{"formula": "orthorhombic Ba3Al2GeSi", "sg": "Imm2", "xc": "DFT-LDA", "density of states within about 0.2 eV of the Fermi level [states/eV per atom]": 0.469}
{"formula": "Mg2Pt9Ni", "sg": "P4/mmm", "case": "Zn substituting for Mg, 1 in 8", "xc": "r2SCAN meta-GGA", "remark": "doubtful: two programs disagree under PBEsol", "largest spin moment on one atom [μB]": 0.931}
{"formula": "hexagonal BaPd2Ga", "sg": "P63/mmc", "xc": "DFT-LDA", "remark": "doubtful: it includes the strain energy of another functional's geometry", "formation energy [eV per atom]": -0.7}
{"formula": "orthorhombic iron diantimonide(010) surface", "sg": "Pnnm", "case": "16.1 Å film", "xc": "DFT (PBEsol)", "mean distance to the nearest neighbour [Å]": 2.525, "distance between the film's outermost nuclei [Å]": 14.92, "shortest distance between two atoms [Å]": 2.514}
{"formula": "La4Zn2In", "sg": "R-3m", "xc": "DFT (PBEsol)", "density of states within about 0.4 eV of the Fermi level [states/eV per atom]": 1.089}
{"formula": "NiAlNO", "sg": "P4/nmm", "xc": "DFT (PBEsol)", "remark": "without LO-TO splitting", "highest zone-center phonon frequency [cm⁻¹]": 824}
{"formula": "rhombohedral SrPdNiZn(11-20) surface", "sg": "R3m", "case": "4.3 Å film", "xc": "DFT-LDA", "remark": "doubtful: it includes the strain energy of another functional's geometry", "surface energy [J/m²]": 1.4}
{"formula": "Mg2Mo3O8", "sg": "P63mc", "case": "Fe substituting for Mg (4-fold site), 1 in 4", "xc": "AM05", "remark": "doubtful: this method may have relaxed the cell to another structure than the given one", "largest spin moment on one atom [μB]": 3.567}
{"formula": "monoclinic LaPdGa2Si", "sg": "C2", "xc": "r2SCAN meta-GGA", "lattice constant a [Å]": 5.987, "lattice constant b [Å]": 10.59, "lattice constant c [Å]": 4.228}
{"formula": "monoclinic Cu2HgSiSeTe3(010) surface", "sg": "Cm", "case": "8.5 Å film", "xc": "HSEsol", "remark": "doubtful: the cells may differ in a second way, such as a distortion that only some of them made, so their differences needn't come from the stated change", "electron affinity [eV]": 4.2}
{"formula": "CaSn4O9", "sg": "C2", "xc": "MACE-MPA-0 (machine-learned potential)", "volume [Å³ per atom]": 15}
{"formula": "tetragonal NbRu2RhAl2", "sg": "P4mm", "case": "Au(Ru) defect (8-fold site), 1 in 8", "xc": "r2SCAN meta-GGA", "remark": "doubtful", "substitution energy [eV]": 0.7}
{"formula": "monoclinic Sc4SeTe5", "sg": "C2/m", "xc": "r2SCAN meta-GGA", "lattice constant a [Å]": 17.78, "lattice constant b [Å]": 4.059, "lattice constant c [Å]": 8.279}
{"formula": "triclinic Ru2Co3Ni5Ag6", "sg": "P1", "xc": "r2SCAN meta-GGA", "remark": "doubtful", "volume [Å³ per atom]": 14}
{"formula": "cinnabar-type cadmium telluride", "case": "Hg(Cd) defect, 1 in 12", "experiment": "undoped CdTe (zincblende, F-43m): band gap = 1.43 eV (298 K)", "xc": "HSE06 hybrid DFT", "calculated widest gap near the Fermi level [eV]": 0.690, "calculated gap between filled and empty levels [eV]": 0.690}
{"formula": "tetragonal La2Sb(100) surface", "sg": "I4/mmm", "case": "4.6 Å film", "xc": "r2SCAN meta-GGA", "density of states within about 0.2 eV of the Fermi level [states/eV per atom]": 1.765}